Calculated properties

compound & space group & theory & computed excess of the least direct gap over the band gap by DD-RSH-CAM [eV] \\
\hline
Ga2SiS & P-4m2 & DD-RSH-CAM with spin-orbit coupling & 0.03 \\
ZnAlPSe & R3m & DD-RSH-CAM with spin-orbit coupling & 0.43 \\